| formula | case | functional | remark | result |
|---|---|---|---|---|
| Si dangling bond back-bonded to three Si atoms near the Al2O3/Si(001) interface | 0.5 Å into the Si from interface 2, the lower (001) face of Si against Al2O3, total charge 0, reaction: Si-F + H2O → Si-OH + HF | r2SCAN+rVV10 | one path at one site in one model; not checked against measurements | forward energy barrier 1.34 eV; E_a,rev 1.01 eV; energy of reaction (final minus initial state) 0.32 eV |
| a Si dangling bond (backed by three Si) near the interface of SiO2 on Si(001) | 0.7 Å into the Si from interface 2, total charge 0, reaction: Si-H + H2O → Si-OH + H2 | RPBE | one path at one site in one model; not checked against measurements | forward energy barrier 1.62 eV; E_a,rev 1.77 eV; energy of reaction (final minus initial state) -0.15 eV |
| germanium dangling bond with two Si back-bonds and one Ge back-bond near the SiO2/Si0.5Ge0.5(001) interface, Si0.5Ge0.5 relaxed | 1.4 Å into the Si0.5Ge0.5 from interface 1, total charge 0, reaction: Ge• + HF → Ge-F + H | DFT-HSE06 | one path at one site in one model; the released atom ends up bonded, not free; not checked against measurements | forward energy barrier 1.80 eV; E_a,rev 1.15 eV; energy of reaction (final minus initial state) 0.65 eV |
| dangling bond on a Ga atom back-bonded to two As and one O, near the interface between Al2O3 and In0.5Ga0.5As(001) terminated by cations | 0.5 Å into the In0.5Ga0.5As from interface 1, the upper cation-terminated (001) face of In0.5Ga0.5As against Al2O3, total charge 0, reaction: Ga-H + H′2 → Ga-H′ + HH′ | DFT-r2SCAN | one path at one site in one model; not checked against measurements | forward energy barrier 1.33 eV; E_a,rev 1.32 eV; energy of reaction (final minus initial state) 0.02 eV |
| C dangling bond (three Si back bonds) near the interface of SiO2 with the polar faces of 4H-SiC | 0.8 Å into the 4H-SiC from interface 2, the C face, (000-1), of 4H-SiC against SiO2, total charge 0, reaction: C• + NH3 → C-NH2 + H | r2SCAN+rVV10 | one path at one site in one model; not checked against measurements | forward energy barrier 1.84 eV; E_a,rev 0.71 eV; energy of reaction (final minus initial state) 1.13 eV |
| an O vacancy near the interface of amorphous HfO2 on amorphous InGaZn4O7 | 0.2 Å into the amorphous HfO2 from interface 1, total charge 0, reaction: the O vacancy + H2 → 2 H on its cations | DFT-HSE06 | one path at one site in one model; the climb out of an intermediate well exceeds this barrier; more than one step, with one saddle converged; not checked against measurements | forward energy barrier 0.41 eV |
| regular Si-N bond adjacent to the Si3N4/Si(001) interface | 1.7 Å into the amorphous Si3N4 from interface 2, total charge 0, reaction: among the atoms of Si-N + H2, a step that breaks H-H and forms Si-H and N-H | DFT-r2SCAN | one path at one site in one model; a more direct path may be much lower; not checked against measurements | forward energy barrier 2.43 eV; E_a,rev 1.14 eV |
| As dangling bond backed by two Ga and one As, near the Al2O3/As-terminated GaAs(001) interface | 1.6 Å into the GaAs from interface 2, the lower As-terminated (001) face of GaAs against Al2O3, total charge 0, reaction: As-H + H2O → As-OH + H2 | r2SCAN+rVV10 | one path at one site in one model; a route with other bond changes is lower; an end point may not be fully relaxed; more than one step, with one saddle converged; the path dips below its start; a lower spin state wasn't relaxed; not checked against measurements | forward energy barrier 2.44 eV |